Computed values

AgCuV10 in C2/m, #12 by PET-MAD-S 1.6 (machine-learned potential) => K0 164 GPa
Al5Cu in I4/mcm, #140 by GGA-PBEsol => K0 88 GPa
BaFPSr in P4/nmm, #129 by PET-MAD-S 1.6 (machine-learned potential) => K0 36 GPa
AlGa2N4Sc in I-4, #82 by GGA-PBEsol => K0 177 GPa
InGaAl2Sb4 in I-4 by GGA-PBEsol => K0 50 GPa
Cu2NiPt in P4/mmm, #123 by EAM (force field) => K0 180 GPa
LaGe2TaO8 in I-4 by GGA-PBEsol => K0 195 GPa
Al2BaGa2O8Sr in P-3, #147 by MACE-MPA-0 (machine-learned potential) => K0 90 GPa
BiInTe2 in R-3m, #166 by PET-MAD-S 1.6 (machine-learned potential) => K0 32 GPa
Pt2PdCu3 in P4/mmm by GGA-PBEsol => K0 212 GPa
AuLa2Pt in R-3m, #166 by PET-OMat-S (machine-learned potential) => K0 60 GPa
Ba2Ge3Pd2Si3 in C2, #5 by GGA-PBEsol => K0 86 GPa
GaLa7O12 in P1, #1 by GGA-PBEsol => K0 104 GPa
Co2RuV in P4/mmm, #123 by HISS => K0 310 GPa
AgAs3Ti2 in P-4m2, #115 by GGA-PBEsol => K0 124 GPa
AlCl5H2 in P1, #1 by PET-OMAD-S+D3(BJ) (machine-learned potential) => K0 7 GPa
distrontium germanide (Sr2Ge) in Fm-3m, #225 by SevenNet-0 (machine-learned potential) => K0 24 GPa
AgCdY2 in Fm-3m, #225 by GGA-PBEsol => K0 69 GPa
BiCu2LaO2Se2 in P4mm, #99 by GGA-PBEsol => K0 86 GPa
SrScZn4 in Pmmm by HSE => K0 47 GPa
B2 ScZn in Pm-3m, #221 by LDA => K0 92 GPa
CuN2Sb in I-42d, #122 by PET-OMAD-S (machine-learned potential) => K0 135 GPa
ordered Zr0.5Ti0.5C in P-3m1, #164 by GGA-PBEsol => K0 247 GPa
GeMoP in P4/nmm, #129 by GGA-PBEsol => K0 179 GPa